DFT results

Au5Cu2Ni2 in Imm2 by GGA-PBEsol -> density of states within about 0.4 eV of the Fermi level 0.715 states/eV per atom, energy of mixing from Au5Cu4 and Au5Ni4 in the I4/mmm structure -4.504 meV/atom
inverse Heusler CoMn2Sb, neutral antisite Co on the Mn sublattice (next to 4 Mn and 4 Sb), supercell size: 32 atoms by GGA-PBEsol -> density of states within about 0.4 eV of the Fermi level 0.755 states/eV per atom, spin polarisation near the Fermi level 67.09 %, largest spin moment on one atom 3.075 μB
Ru3Rh4Co7 in P3m1, Cu substituting for Rh (site 4 of 4), 25% Cu by MGGAC -> density of states within about 0.4 eV of the Fermi level 0.992 states/eV per atom, spin polarisation near the Fermi level -22.16 %, net spin moment of the cell 14.24 μB, largest spin moment on one atom 2.047 μB
C15 Co2Nb, Cd-on-Nb substitution, 1 of 8 replaced by r²SCAN -> density of states within about 0.4 eV of the Fermi level 1.057 states/eV per atom, spin polarisation near the Fermi level -13.93 %, net spin moment of the cell 27.51 μB, largest spin moment on one atom 1.781 μB
hexagonal Mo3K2As3 in P-6m2, No. 187, neutral antisite As on the Mo sublattice (site 1 of 2), supercell size: 32 atoms by GGA-PBEsol -> density of states within about 0.4 eV of the Fermi level 0.520 states/eV per atom
hexagonal WV2CrN4 in P-6m2, No. 187, O-on-N substitution (next to 3 V and 3 W), 1 of 16 replaced by vdW-DF-cx -> density of states within about 0.4 eV of the Fermi level 0.556 states/eV per atom
W2TiSi2C5 in R3m by r2SCAN+D3(BJ)-ATM -> density of states within about 0.4 eV of the Fermi level 0.359 states/eV per atom
Ta2GaC MAX phase in P63/mmc, In substituting for Ga, 1 in 8 by HSE -> density of states within about 0.4 eV of the Fermi level 0.291 states/eV per atom
tetragonal Ir3HfY2 in P4/mmm, No. 123, neutral Ir vacancy (12-fold site), supercell size: 24 atoms by r2SCAN+SOC -> density of states within about 0.4 eV of the Fermi level 0.524 states/eV per atom
hexagonal SnGa5Sr3Ba2 in P-6m2, No. 187, In-on-Sn substitution, 1 of 4 replaced by HSE (remark: doubtful) -> density of states within about 0.4 eV of the Fermi level 0.303 states/eV per atom
monoclinic Ti6Ba2O13 in C2/m, No. 12, Y-on-Ba substitution, 1 of 4 replaced by GGA-PBEsol -> density of states within about 0.4 eV of the Fermi level 0.305 states/eV per atom
BaRh2Ge2 in I4/mmm, As substituting for Ge, 25% As by HSE -> density of states within about 0.4 eV of the Fermi level 0.291 states/eV per atom
Sr4Zn2AlSi5 in P-6m2, neutral Sr interstitial, 36-atom cell by HISS -> density of states within about 0.4 eV of the Fermi level 0.266 states/eV per atom
orthorhombic Mo4C3Si in Pmm2, No. 25 by r2SCAN+SOC -> density of states within about 0.4 eV of the Fermi level 0.343 states/eV per atom
orthorhombic MoNbSSe3 in Pmm2, No. 25, neutral antisite Se on the S sublattice, supercell size: 24 atoms by r2SCAN+D3(BJ) -> density of states within about 0.4 eV of the Fermi level 0.451 states/eV per atom
AgCuGa4 in P4/mmm, Pb substituting for Ag, 1 in 4 by HSE -> density of states within about 0.4 eV of the Fermi level 0.256 states/eV per atom